Computed values

| crystal | functional | remark | result | experiment |
|---|---|---|---|---|
| orthorhombic AlInN2(100) [wurtzite (11-20)] grown on orthorhombic Sb2Se3(100) | r2SCAN+rVV10 with HSE06 band edges | - | band offset VBM(AlInN2) − VBM(Sb2Se3) -0.98 eV; band offset CBM(AlInN2) − CBM(Sb2Se3) 0.19 eV | - |
| monoclinic AlGa3N4(010) [wurtzite (11-20)] grown on trigonal GeO2(10-10) | r2SCAN+rVV10 with HSE06 band edges | - | band offset VBM(AlGa3N4) − VBM(GeO2) 1.19 eV; band offset CBM(AlGa3N4) − CBM(GeO2) -0.51 eV | - |
| rhombohedral InF3(01-12) grown on ferroelectric orthorhombic ZrO2(210) | r2SCAN+rVV10 with HSE06 band edges | - | band offset VBM(InF3) − VBM(ZrO2) -2.93 eV; band offset CBM(InF3) − CBM(ZrO2) -2.00 eV | - |
| orthorhombic Ca2Si(001) grown on cubic MgSe(100) | r2SCAN+rVV10 with HSE06 band edges | - | band offset VBM(Ca2Si) − VBM(MgSe) 1.97 eV; band offset CBM(Ca2Si) − CBM(MgSe) 0.11 eV | - |
| cubic C(111) grown on orthorhombic GeSe(100) | r2SCAN+rVV10 with HSE06 band edges | - | band offset VBM(C) − VBM(GeSe) -0.37 eV; band offset CBM(C) − CBM(GeSe) 3.60 eV | - |
| trigonal CaCd2Sb2(0001) grown on triclinic Te3SeO8(001) | r2SCAN+rVV10 with HSE06 band edges | - | band offset VBM(CaCd2Sb2) − VBM(Te3SeO8) 3.49 eV; band offset CBM(CaCd2Sb2) − CBM(Te3SeO8) 0.15 eV | - |
| cubic RbI(100) grown on orthorhombic AlInN2(010) [wurtzite (10-10)] | r2SCAN+rVV10 with HSE06 band edges | - | band offset VBM(RbI) − VBM(AlInN2) -1.15 eV; band offset CBM(RbI) − CBM(AlInN2) 0.94 eV | - |
| P63mc BeO(11-20) on F-43m GaN(110) | r2SCAN+rVV10 with HSE06 band edges | - | band offset VBM(BeO) − VBM(GaN) -1.67 eV; band offset CBM(BeO) − CBM(GaN) 4.92 eV | - |
| tetragonal ZnSiAs2(110) grown on tetragonal Ga2AsP(112) [zincblende (110)], coincidence cell 2 | r2SCAN+rVV10 with HSE06 band edges | not checked against measurements | band offset VBM(ZnSiAs2) − VBM(Ga2AsP) 0.04 eV; band offset CBM(ZnSiAs2) − CBM(Ga2AsP) -0.02 eV | - |
| zinc-blende ZnTe(110) grown on tetragonal CdSnP2(110), coincidence cell 2 | r2SCAN+rVV10 with dielectric-dependent hybrid r2SCAN band edges | not checked against measurements | band offset VBM(ZnTe) − VBM(CdSnP2) 0.13 eV; band offset CBM(ZnTe) − CBM(CdSnP2) 1.14 eV | - |
| orthorhombic Si2N2O(110) grown on cubic C(100) | r2SCAN+rVV10 with HSE06 band edges | - | band offset VBM(Si2N2O) − VBM(C) -1.60 eV; band offset CBM(Si2N2O) − CBM(C) -0.25 eV | - |
| rocksaline MgMoN2(10-12) grown on rhombohedral BaTiO3(11-20) | r2SCAN+rVV10 with HSE06 band edges | - | band offset VBM(MgMoN2) − VBM(BaTiO3) 3.35 eV; band offset CBM(MgMoN2) − CBM(BaTiO3) 0.96 eV | - |
| orthorhombic BaTiO3(100) grown on tetragonal AlInAs2(100) [zincblende (110)] | r2SCAN+rVV10 with HSE06 band edges | - | band offset VBM(BaTiO3) − VBM(AlInAs2) -2.93 eV; band offset CBM(BaTiO3) − CBM(AlInAs2) -0.82 eV | - |
| P42/nmc HfO2(001) on Pnma Sr3GeO(010) | r2SCAN+rVV10 with HSE06 band edges | - | band offset VBM(HfO2) − VBM(Sr3GeO) -5.63 eV; band offset CBM(HfO2) − CBM(Sr3GeO) 0.02 eV | - |
| cubic GaAs(110) grown on tetragonal InGaP2(100) [zincblende (110)], coincidence cell 3 | r2SCAN+rVV10 with dielectric-dependent hybrid r2SCAN band edges | this method missed its lab check | band offset VBM(GaAs) − VBM(InGaP2) 0.35 eV; band offset CBM(GaAs) − CBM(InGaP2) -0.20 eV | the interface of GaAs with Ga0.5In0.5P: conduction band offset = 0.1 eV (Ga0.5In0.5P's edge is the higher, film, random alloy, type I, approximate, high-pressure photoluminescence); the interface of In0.5Ga0.5P with GaAs: valence band offset = 0.24 eV (in size, capacitance profiling) |
| Ia-3 Gd2O3(110) on Fm-3m PbSe(110) | r2SCAN+rVV10 with HSE06 band edges | 4f levels left out | band offset VBM(Gd2O3) − VBM(PbSe) -2.31 eV | - |
| hexagonal BeO(11-20) grown on cubic Ca3SnO(110) | r2SCAN+rVV10 with HSE06 band edges | - | band offset VBM(BeO) − VBM(Ca3SnO) -5.96 eV; band offset CBM(BeO) − CBM(Ca3SnO) 3.40 eV | - |
| trigonal BaSb2O6(11-20) grown on orthorhombic PbO(100) | r2SCAN+rVV10 with HSE06 band edges | - | band offset VBM(BaSb2O6) − VBM(PbO) -2.96 eV; band offset CBM(BaSb2O6) − CBM(PbO) -0.99 eV | - |
| P63mc AlN(11-20) on Fm-3m Na2Se(111) | r2SCAN+rVV10 with HSE06 band edges | - | band offset VBM(AlN) − VBM(Na2Se) -0.93 eV; band offset CBM(AlN) − CBM(Na2Se) 1.77 eV | - |
| cubic AgBr(100) grown on tetragonal Cu2CdGeSe4(001) | r2SCAN+rVV10 with HSE06 band edges | - | band offset VBM(AgBr) − VBM(Cu2CdGeSe4) -0.75 eV; band offset CBM(AgBr) − CBM(Cu2CdGeSe4) 0.37 eV | - |
| hexagonal CdSe(11-20) grown on rhombohedral RbSmO2(10-14) | r2SCAN+rVV10 with HSE06 band edges | 4f levels left out | band offset VBM(CdSe) − VBM(RbSmO2) 0.16 eV; band offset CBM(CdSe) − CBM(RbSmO2) -3.27 eV | - |
| cubic K2O(111) grown on corundum-type Mg4Nb2O9(0001) | r2SCAN+rVV10 with HSE06 band edges | - | band offset VBM(K2O) − VBM(Mg4Nb2O9) 2.76 eV; band offset CBM(K2O) − CBM(Mg4Nb2O9) 0.73 eV | - |
| cubic AlAs(110) grown on rhombohedral CdCN2(11-20) | r2SCAN+rVV10 with HSE06 band edges | - | band offset VBM(AlAs) − VBM(CdCN2) 1.28 eV; band offset CBM(AlAs) − CBM(CdCN2) -0.34 eV | - |
| kesterite Cu2ZnSnS4(001) grown on rock-salt CdO(100) | r2SCAN+rVV10 with HSE06 band edges | - | band offset VBM(Cu2ZnSnS4) − VBM(CdO) 0.66 eV; band offset CBM(Cu2ZnSnS4) − CBM(CdO) 1.11 eV | - |
| hexagonal InGaO3(10-12) grown on cubic InSb(110) | r2SCAN+rVV10 with HSE06 band edges | - | band offset VBM(InGaO3) − VBM(InSb) -3.33 eV; band offset CBM(InGaO3) − CBM(InSb) -0.12 eV | - |
| trigonal Si3N4(10-10) grown on rock-salt KF(100) | r2SCAN+rVV10 with HSE06 band edges | - | band offset VBM(Si3N4) − VBM(KF) 2.95 eV; band offset CBM(Si3N4) − CBM(KF) 0.69 eV | - |
| rock-salt MgO(100) grown on trigonal Li2CeN2(0001) | r2SCAN+rVV10 with HSE06 band edges | - | band offset VBM(MgO) − VBM(Li2CeN2) -2.19 eV; band offset CBM(MgO) − CBM(Li2CeN2) 1.83 eV | - |
| antifluorite Mg2Si(110) grown on tetragonal KAgO(101) | r2SCAN+rVV10 with HSE06 band edges | - | band offset VBM(Mg2Si) − VBM(KAgO) 2.01 eV; band offset CBM(Mg2Si) − CBM(KAgO) -0.42 eV | - |
| F-43m ZnTe(110) on P-3m1 SrMg2N2(10-11) | r2SCAN+rVV10 with HSE06 band edges | - | band offset VBM(ZnTe) − VBM(SrMg2N2) -0.09 eV; band offset CBM(ZnTe) − CBM(SrMg2N2) -1.00 eV | - |
| I-42d CuInSe2(110) on I-42d ZnGeAs2(110) | r2SCAN+rVV10 with dielectric-dependent hybrid r2SCAN band edges | not checked against measurements | band offset VBM(CuInSe2) − VBM(ZnGeAs2) -0.36 eV; band offset CBM(CuInSe2) − CBM(ZnGeAs2) -0.56 eV | - |
| P-4m2 InGaP2(100) [zincblende (110)] on Pnnm InS(010) | r2SCAN+rVV10 with HSE06 band edges | - | band offset VBM(InGaP2) − VBM(InS) 0.16 eV; band offset CBM(InGaP2) − CBM(InS) 0.06 eV | - |
| anti-bixbyite Mg3P2(100) grown on tetragonal SnO(001) | r2SCAN+rVV10 with HSE06 band edges | - | band offset VBM(Mg3P2) − VBM(SnO) -0.95 eV; band offset CBM(Mg3P2) − CBM(SnO) 1.03 eV | - |